First-principles data

Task: estimate the HSE06 result for Zr on the Y site (ZrY) in YCuSe2 (C2/m).
Answer: ε(+/0) − Ev 1.27 eV, Ec − ε(+/0) 0.70 eV, ε(0/−) − Ev 1.89 eV and Ec − ε(0/−) 0.07 eV

Q: What does r²SCAN give for a configurationally random alloy of Sr4Ir0.25Rh0.75O6 (R-3c)?
A: The ΔH_mix is -4.5 meV per atom, the Ω (regular solution model) is -0.262 eV per shared site, the spin magnetisation per atom is 0.09 μ_B/atom, the volumetric mass density is 5.86 g/cm^3 and the relative volume deviation from Vegard's law is 0.0 %.